With GFN1-xTB (tight binding), we obtain for Ti<sub>3</sub>SeS<sub>2</sub> (#187) (remark: without LO-TO splitting) a maximum zone-center phonon frequency (no LO-TO splitting) of 276 1/cm.
Calculations on a two-dimensional crystal of gallium telluride (same cell size and shape as GaSe) with r2SCAN+rVV10 yield a VBM depth below vacuum of 4.52 eV.